Ga1 In1 La1 Y1 (110) (space group P4mm), 10.4 Å thick layer; DFT-PBEsol; DOS near EF (about ±0.2 eV) 0.817 states/eV per atom
Co2ZnSi, (110) film, about 11 Å thick (on the ordered crystal's own axes); rev-vdW-DF2; DOS near EF (about ±0.2 eV) 0.734 states/eV per atom
Ag4 Ge2 Sr1 (100) (space group Cmmm), 8.8 Å thick layer; hybrid DFT (HSE06) (remark: doubtful); DOS near EF (about ±0.2 eV) 0.328 states/eV per atom
Cu4 Mn1 Se4 (001) (space group I-42m), 11.1 Å thick layer; BLYP; DOS near EF (about ±0.2 eV) 0.443 states/eV per atom; near-EF spin polarization 88.70 %; maximum local spin moment 3.499 Bohr magnetons
Au1 Ba2 Cu1 (110) (space group Amm2), 9.7 Å thick layer; DFT-PBEsol; DOS near EF (about ±0.2 eV) 0.759 states/eV per atom
Au2 In2 Sn1 (10-11) (space group P-3m1), 10.1 Å thick layer; DFT-PBEsol; DOS near EF (about ±0.2 eV) 0.413 states/eV per atom
Fe2Co3 (space group R-3m), (0001) surface, 4.0 Å film; DFT (r2SCAN); DOS near EF (about ±0.2 eV) 0.681 states/eV per atom; near-EF spin polarization -62.63 %; maximum local spin moment 3.021 Bohr magnetons; orbital magnetic moment of the most magnetic element 0.051 Bohr magnetons
Ag1 Mg1 Sr6 (100) (space group I4/mmm), 5.7 Å thick layer; DFT (r2SCAN) (remark: doubtful); DOS near EF (about ±0.2 eV) 1.178 states/eV per atom
Ca2 Ge1 Zn3 (110) (space group Pmc21), 3.8 Å thick layer; HISS; DOS near EF (about ±0.2 eV) 0.735 states/eV per atom
Bi2 In1 Sb1 Te6 (010) (space group Imm2), 6.3 Å thick layer; BEEF-vdW; DOS near EF (about ±0.2 eV) 0.348 states/eV per atom
La2 Pt1 Sn2 (010) (space group C2/m), 9.3 Å thick layer; hybrid DFT (HSE06); DOS near EF (about ±0.2 eV) 0.703 states/eV per atom
Co1 Ga1 Zr4 (110) (space group P4/mcc), 9.2 Å thick layer; DFT (r2SCAN); DOS near EF (about ±0.2 eV) 1.065 states/eV per atom
Ag2 Ba1 Zn2 (100) (space group I4/mmm), 9.4 Å thick layer; DFT (r2SCAN); DOS near EF (about ±0.2 eV) 0.433 states/eV per atom
Sr3CaZn2, (110) film, about 8 Å thick, with Y for the outermost Ca; DFT-PBEsol; DOS near EF (about ±0.2 eV) 0.996 states/eV per atom
IrPt2B2 (space group C2/m), (001) surface, 10.8 Å film; SCAN+rVV10; DOS near EF (about ±0.2 eV) 0.347 states/eV per atom
NbNiSn (space group F-43m), (110) surface, 8.4 Å film; r2SCAN+rVV10 (remark: doubtful); DOS near EF (about ±0.2 eV) 0.449 states/eV per atom
Ga3 Pt1 Sr1 (100) (space group I4mm), 10.9 Å thick layer; DFT (r2SCAN) (remark: doubtful); DOS near EF (about ±0.2 eV) 0.453 states/eV per atom
Hf3 Pt2 Sc1, (110) surface slab, approximately 8 Å thick, indexed in the unit cell of the ordered structure; hybrid DFT (HSE06); DOS near EF (about ±0.2 eV) 0.529 states/eV per atom
Sc1 Sn1 Zn1 (010) (space group Pnma), 8.6 Å thick layer; DFT (r2SCAN); DOS near EF (about ±0.2 eV) 0.578 states/eV per atom
Nb1 Ta1 W6 (010) (space group Imm2), 6.7 Å thick layer; r2SCAN+SOC; DOS near EF (about ±0.2 eV) 0.867 states/eV per atom
Ag2 Pt3 (space group R-3m); TM; DOS near EF (about ±0.2 eV) 0.822 states/eV per atom
Mo1 Ta3 (100) (space group P21/m), 10.6 Å thick layer; DFT (r2SCAN); DOS near EF (about ±0.2 eV) 0.964 states/eV per atom
Cr1 Pd3 Ti4 (110) (space group P4/mmm), 8.3 Å thick layer; DFT-PBEsol; DOS near EF (about ±0.2 eV) 1.301 states/eV per atom; near-EF spin polarization -10.04 %; maximum local spin moment 1.149 Bohr magnetons
Fe1 Ni3 Pt4 (100) (space group I4/mmm), 5.7 Å thick layer; hybrid DFT (HSE06); DOS near EF (about ±0.2 eV) 0.406 states/eV per atom; near-EF spin polarization -44.25 %; maximum local spin moment 3.719 Bohr magnetons
Au1 Ta1, (101) surface slab, ~12 Å slab cut parallel to the {111} planes of the cubic parent structure; GAM; DOS near EF (about ±0.2 eV) 0.797 states/eV per atom
In1 La6 Sn2 (space group P-62m); DFT (r2SCAN); DOS near EF (about ±0.2 eV) 1.228 states/eV per atom
AgCu2 (space group P-3m1); DFT (r2SCAN); DOS near EF (about ±0.2 eV) 0.279 states/eV per atom; ⟨vF⟩ 11.72 10⁵ m/s
Ba1 Ca8 Sr4 (110) (space group C2/m), 10.3 Å thick layer; HSE12; DOS near EF (about ±0.2 eV) 0.949 states/eV per atom
Co5 Fe4 (100) (space group I4/mmm), 8.4 Å thick layer; DFT (LDA); DOS near EF (about ±0.2 eV) 1.089 states/eV per atom; near-EF spin polarization -70.15 %; maximum local spin moment 3.050 Bohr magnetons
Fe4CoAl (space group P4/mmm); BEEF-vdW; DOS near EF (about ±0.2 eV) 0.839 states/eV per atom; near-EF spin polarization -61.23 %; maximum local spin moment 2.652 Bohr magnetons
TaNb2Al9 (space group C2/m), (100) surface, 4.3 Å film; DFT-PBEsol; DOS near EF (about ±0.2 eV) 1.197 states/eV per atom
Ti5Ru4Ga (space group P4/mmm); hybrid DFT (HSE06) (remark: doubtful); DOS near EF (about ±0.2 eV) 0.340 states/eV per atom